HgZnSeTe (No. 156) / GGA-PBEsol / lowest optical phonon at the zone centre (negative if imaginary): 31.01 cm⁻¹
Zn4Hg2SeSTe4 (No. 5) / Stillinger-Weber (force field) / lowest optical phonon at the zone centre (negative if imaginary): 50.72 cm⁻¹